DFT results

We ran DFT-PBEsol on Mg3In2S6 (magnesium indium sulfide) (R3, No. 146) and found that its K_0 is 34 GPa.

When sulvanite (Cu3VS4) is calculated with Boltzmann equation in r²SCAN, the off-diagonal share of the lattice thermal conductivity at 300 K from r2SCAN Boltzmann transport is 1.21 %, the anisotropy factor κ_lat(max)/κ_lat(min) at T = 300 K from the BTE with the r2SCAN meta-GGA is 1.00, the smallest principal value of the lattice thermal conductivity tensor at 300 K from the Boltzmann transport equation with r²SCAN is 8.70 W m⁻¹ K⁻¹, the average phonon linewidth-to-frequency ratio at 300 K from the Boltzmann transport equation with r2SCAN is 1.71 % and the r2SCAN direction-averaged lattice thermal conductivity κ_L at 300 K is 8.7 W m⁻¹ K⁻¹.

We ran DFT-r2SCAN on ZrTi2N (zirconium titanium nitride) (P63/mmc, No. 194) and found that its net magnetic moment μ is 0.00 Bohr magnetons per atom.

We ran r²SCAN, from the optical spectrum on intermetallic MnFe4Ga (P-1, No. 2) and found that its Drude plasma frequency is 4.75 eV.